Calculated properties

r2SCAN+rVV10 run on SrPdBi [Pnma] finished: permittivity at 633 nm (ε1) = 6.2, permittivity at 633 nm (ε2) = 6.4
r2SCAN run on Ta2Pd9Te [P4/mmm] finished: states at Fermi level with spin-orbit coupling = 0.22 per eV per atom